First-principles data

At the Stillinger-Weber (force field) level, CdHgSe2 (P-4m2) shows a volume of 28 Å³ per atom.

According to HSEsol, Ba2LaO3F (P4/nmm) has a volume of 20 Å³ per atom.

According to PBEsol, Si7 Sn1 (I-42m) has a volume of 22 Å³ per atom.

According to BLYP, Mo1 N4 Ru2 Ti1 (P3m1) has a density of states within about 0.2 eV of the Fermi level of 0.739 states/eV per atom.

At the r²SCAN+D3(BJ) level, Pd1 Pt2 S4 Se1 Te1 (P1) shows a lattice constant a of 6.234 Å, a lattice constant b of 6.235 Å, a lattice constant c of 6.251 Å, a density of 7.843 g/cm³ and a mean distance to the nearest neighbour of 2.432 Å.

At the r²SCAN level, TiNbMoAl (P4mm) (+3.6% shear strain between [001] and [110]) shows a density of states within about 0.2 eV of the Fermi level of 0.462 states/eV per atom, a mean Fermi velocity of 2.950 10⁵ m/s, an energy relative to the unstrained cell of 5.217 meV/atom and a shear stress of 2.759 GPa.

According to SCAN+rVV10, C1 Si1 Sn1 Zr1 (P3m1) has a volume of 19 Å³ per atom.

According to LDA, Ta2WSnSe8 (P3m1) has a density of states within about 0.4 eV of the Fermi level of 0.478 states/eV per atom.

According to TM, Br6 Cs2 Ir1 Li1 (P-3m1) has an energy of formation of -1.4 eV per atom.

According to PBEsol, Ag1 Cu1 In2 Se2 Te2 (C2) has an energy of formation of -0.3 eV per atom.

At the AM05 level, Ca1 Sb8 Sr3 (Cm) (remark: doubtful: it includes the strain energy of another functional's geometry) shows an energy of formation of -0.7 eV per atom.

According to PBEsol, Hg2 S1 Se2 Te1 Zn2 (Pm) has a volume of 26 Å³ per atom.

According to PBEsol, As3 Ga2 In5 Sb4 (R3m) has an energy of formation of -0.1 eV per atom.

According to PBEsol+DMFT, Co1 O6 Pt3 (Cmmm) (at 4 GPa) (remark: not the ground state) has a calculated band gap of 0.5 eV.

According to HSE06, Cs1 F6 Li1 Zr1 (P312) has a calculated band gap of 9.2 eV.

At the optPBE-vdW level, Ge4 Mo1 Si4 Ti2 W1 (C222) shows a volume of 15 Å³ per atom.

At the r²SCAN level, Ca1 Co2 Ge1 P1 (I4mm) shows a density of states within about 0.2 eV of the Fermi level of 0.588 states/eV per atom, a Drude plasma energy (mean over directions) of 3.670 eV, a Drude plasma energy (in the basal plane) of 3.339 eV, a Drude plasma energy (along c) of 4.255 eV, a resistivity times mean free path, ρλ (mean over directions) of 15.09 10⁻¹⁶ Ω m² and a resistivity times mean free path, ρλ (in the basal plane) of 16.21 10⁻¹⁶ Ω m².

According to r²SCAN, Al1 Pd3 (P6₃/mmc) (lattice fixed to that of Ag₃Al) has a calculated band gap of 0.0 eV.

At the PBEsol level, Au2 Y1 (I4/mmm) shows a volume of 20 Å³ per atom.

At the PBEsol level, Ni2B (I4/mcm) (at 6 GPa) (remark: without LO-TO splitting) shows a top optical phonon of 520 cm⁻¹.

According to optB88-vdW, Bi3 K3 S1 Se3 Te2 (Cm) has an energy of formation of -0.8 eV per atom.

According to r²SCAN, Na3Ba3P2Sb (P-62m) has a hole mass (harmonic mean over directions) of 0.363 m_e.

According to PBEsol+DMFT, Cr6 N2 Pd1 Pt1 (Fm-3m) (+6.75% shear, axes [001] and [110]) has a largest lasting moment of a d shell in the paramagnet of 1.085 μB, a largest instantaneous moment of a d shell of 2.320 μB and a mass enhancement of the quasiparticles of 2.173.

At the PET-OMat-S+D3(BJ) (machine-learned potential) level, Hg3 S2 Te2 Zn1 (Pmm2) (+2.4% biaxial strain parallel to (001)) (remark: without LO-TO splitting) shows a top optical phonon of 238 cm⁻¹.